DFT-HSE06 run on orthorhombic rubidium manganese selenide (Rb2MnSe2) [Ibam, No. 72] finished: computed band gap = 3.03 eV
r2SCAN+rVV10 run on triclinic H5LiO6Te [P1, No. 1] finished: computed band gap = 3.88 eV
DFT-HSE06 run on orthorhombic ordered RbMgAs0.5P0.5 [Amm2, No. 38] finished: computed band gap = 1.73 eV
DFT-PBE run on tetragonal Ta2Os4PtAu intermetallic [I4/mmm, No. 139] finished: computed band gap = 0.00 eV
DFT-HSE06 run on trigonal calcium chloride iodide (CaICl) [P3m1, No. 156] finished: computed band gap = 5.00 eV
DFT-r2SCAN run on tetragonal iron mononitride (FeN) [P4_2/mmc, No. 131] finished: computed band gap = 0.00 eV
DFT-r2SCAN run on monoclinic scandium cobalt silicide (Sc3CoSi3) [C2/m, No. 12] finished: computed band gap = 0.00 eV
DFT-HSE06 run on triclinic B2BiF3O3 [P1, No. 1] finished: computed band gap = 6.14 eV
DFT-HSE06 run on cubic cesium thallium indium chloride (Cs2TlInCl6) [Fm-3m, No. 225] finished: computed band gap = 3.24 eV
DFT-HSE06 run on monoclinic rubidium molybdenum rhenium arsenide (RbMoRe2As3) [P2_1/m, No. 11] finished: computed band gap = 0.58 eV
G0W0 with spin-orbit coupling run on PdCl2 [C2/m] finished: computed band gap = 2.54 eV
DFT-HSE06 run on monoclinic Na2S4SiZn [Pc, No. 7] finished: computed band gap = 4.32 eV
DFT-HSE06 run on Ba2CaTeO6 [Fm-3m] finished: computed band gap = 5.36 eV
DFT-r2SCAN run on monoclinic F3LiOTi [Cc, No. 9] finished: computed band gap = 4.05 eV
DFT-HSE06 run on orthorhombic thorium ruthenium phosphide (ThRu2P2) [Pnma, No. 62] finished: computed band gap = 0.55 eV
DFT-PBE run on trigonal beryllium nickel nitride (Be2NiN2) [P-3m1, No. 164] finished: computed band gap = 0.00 eV